DFT results

When P-6m2 MoP(10-10) on Pna21 ZnSiN2(010) is calculated with r2SCAN+rVV10 with HSE06 band edges (remark: this method failed a lab check: a barrier's change between two metals on one substrate), the n-SBH is 1.80 eV and the p-SBH is 3.08 eV. When a ScAg4 contact to diamond(110) is calculated with r2SCAN with HSE06 band edges (remark: this method failed its lab check), the n-SBH is 4.22 eV and the p-SBH is 1.08 eV. We ran r2SCAN+rVV10 with HSE06 band edges on Fm-3m TbTe(100) on 6H SiC(10-10) (remark: this method failed a lab check: a barrier's change between two metals on one substrate; 4f levels left out) and found that its n-SBH is 1.38 eV and its p-SBH is 1.53 eV. We ran DFT-r2SCAN on B substituting for Ge at the NiGe(010)/Ge(001) interface (1.55×10¹⁴ atoms/cm²) (remark: the Fermi level reaches a band edge; an idealized interface; this method failed its lab check) and found that its n-type Schottky barrier height is 0.39 eV and its hole Schottky barrier height is -0.03 eV. We ran r2SCAN with HSE06 band edges on a WB contact to AlGaSb2(001) (remark: this method failed its lab check) and found that its n-SBH is 0.32 eV and its p-SBH is 0.53 eV. When Ir(111) on a β-YF3-structured YF3(001) substrate is calculated with r2SCAN+rVV10 with HSE06 band edges, the n-SBH is 5.10 eV. We ran r2SCAN with hybrid band edges on the a-Ta0.9Nb0.1O2.5/4H-SiC insulator-semiconductor interface (remark: a learned potential made the glass; this method failed a lab check: barrier for electrons) and found that its CBO (barrier for electrons) is 0.211 eV. We ran r2SCAN with HSE06 band edges on a VB2 contact to AlGaN2(10-10) (remark: this method failed its lab check) and found that its n-SBH is 1.91 eV and its p-SBH is 2.28 eV. When a film of FeAl6(100) on HfS3(001) is calculated with r2SCAN+rVV10 with HSE06 band edges (remark: this method failed a lab check: a barrier's change between two metals on one substrate), the n-SBH is 0.17 eV and the p-SBH is 1.77 eV. When a Zr2Si contact to Si(111), with As segregated at the interface is calculated with r2SCAN with HSE06 band edges (remark: this method failed its lab check), the n-SBH is 0.28 eV and the p-SBH is 0.84 eV. When a ZrBi contact to Ge(111) is calculated with r2SCAN with HSE06 band edges (remark: this method failed its lab check), the n-SBH is 0.59 eV and the p-SBH is 0.06 eV. We ran r2SCAN+rVV10 with HSE06 band edges on Fm-3m TiC(100) on Pnma BaI2(100) (remark: this method failed a lab check: a barrier's change between two metals on one substrate) and found that its n-SBH is 1.54 eV and its p-SBH is 2.35 eV. We ran r2SCAN with hybrid band edges on the a-Hf0.6Ga0.4O1.1N0.47/InAs insulator-semiconductor interface (remark: a learned potential made the glass; this method failed its lab check) and found that its CBO (barrier for electrons) is 2.552 eV and its VBO (barrier for holes) is 1.527 eV. When a TiSi contact to 4H-SiC(0001) is calculated with r2SCAN with HSE06 band edges (remark: this method failed its lab check), the n-SBH is 1.18 eV and the p-SBH is 1.96 eV. We ran r2SCAN with HSE06 band edges on Ti2Ga3 on ZnO(0001) (remark: this method failed its lab check) and found that its n-SBH is -0.85 eV and its p-SBH is 3.34 eV. When the a-Si0.8La0.2O1.16N0.5/GaN insulator-semiconductor interface is calculated with r2SCAN with hybrid band edges (remark: a learned potential made the glass; this method failed a lab check: barrier for electrons), the CBO (barrier for electrons) is 2.637 eV. We ran r2SCAN+rVV10 with HSE06 band edges on a film of Nb3Te4(10-10) on Ba3W2O9(11-20) (remark: this method failed a lab check: a barrier's change between two metals on one substrate) and found that its n-SBH is 0.70 eV and its p-SBH is 4.23 eV. We ran DFT-HSE06 on Sb substituting for Si at the MoSi2(110)/Si(111) interface (1.95×10¹⁴ atoms/cm²) (remark: an idealized interface; the same calculation in r2SCAN failed its lab check) and found that its n-type Schottky barrier height is 0.19 eV and its hole Schottky barrier height is 0.96 eV. We ran r2SCAN with HSE06 band edges on ScSi on GaAs(001) (remark: this method failed a lab check: a barrier's change between two contacts on one III–V crystal; this method failed a lab check: a barrier's change between two nitrides or other such compounds on Si or Ge) and found that its n-SBH is 0.34 eV and its p-SBH is 0.88 eV. When I4/mcm CuAl2(211) on Cm ScAl3N4(010) [wurtzite (11-20)] is calculated with r2SCAN+rVV10 with HSE06 band edges (remark: this method failed a lab check: a barrier's change between two metals on one substrate), the n-SBH is 2.04 eV and the p-SBH is 3.00 eV. When Nb in place of Ni at the interface of NiSi(010) on Si(001) (1.69×10¹⁴ per cm²) is calculated with DFT-r2SCAN (remark: a lone dopant may differ; an idealized interface; this method failed its lab check), the n-type Schottky barrier height is 0.53 eV and the hole Schottky barrier height is 0.25 eV. When the a-LaO0.91N0.39/GaAs insulator-semiconductor interface is calculated with r2SCAN with hybrid band edges (remark: a learned potential made the glass; this method failed its lab check), the CBO (barrier for electrons) is 0.807 eV and the VBO (barrier for holes) is 0.76 eV. We ran r2SCAN+rVV10 with HSE06 band edges on a film of Nb(110) on InGaSb2(100) [zincblende (110)] (remark: this method failed a lab check: a barrier's change between two metals on one substrate) and found that its n-SBH is -0.28 eV and its p-SBH is 0.39 eV. When a LuSi contact to InGaP2(001) is calculated with r2SCAN with HSE06 band edges (remark: this method failed its lab check), the n-SBH is 0.70 eV and the p-SBH is 1.03 eV. When Sn substituting for Si at the TiSi(010)/Si(110) interface (1.59×10¹⁴ atoms/cm²) is calculated with DFT-r2SCAN (remark: an idealized interface; this method failed its lab check), the n-type Schottky barrier height is 0.35 eV and the hole Schottky barrier height is 0.43 eV. When a film of Er(0001) on AgInSe2(101) is calculated with r2SCAN+rVV10 with HSE06 band edges (remark: this method failed a lab check: a barrier's change between two metals on one substrate; 4f levels left out), the n-SBH is -0.27 eV and the p-SBH is 1.15 eV. When Sn(100) on a rock salt-structured KBr(110) substrate is calculated with r2SCAN+rVV10 with HSE06 band edges, the n-SBH is 2.51 eV. We ran r2SCAN+rVV10 with HSE06 band edges on a film of InTe(100) on BaMoO4(001) (remark: this method failed a lab check: a barrier's change between two metals on one substrate) and found that its n-SBH is 1.59 eV and its p-SBH is 3.93 eV. We ran r2SCAN+rVV10 with HSE06 band edges on a film of Al(100) on orthorhombic perovskite BaTiO3(100) (remark: this method failed a lab check: a barrier's change between two metals on one substrate) and found that its n-SBH is 0.33 eV and its p-SBH is 3.18 eV. When ErPt3 on Si(001) is calculated with r2SCAN with HSE06 band edges (remark: this method failed its lab check; 4f levels left out), the n-SBH is 0.57 eV and the p-SBH is 0.55 eV. When a film of Pd4S(001) on CaS(100) is calculated with r2SCAN+rVV10 with HSE06 band edges (remark: this method failed a lab check: a barrier's change between two metals on one substrate), the n-SBH is 1.52 eV and the p-SBH is 1.88 eV. When Ni3Al on GaN(0001) is calculated with r2SCAN with HSE06 band edges (remark: this method failed its lab check), the n-SBH is 1.71 eV and the p-SBH is 1.45 eV.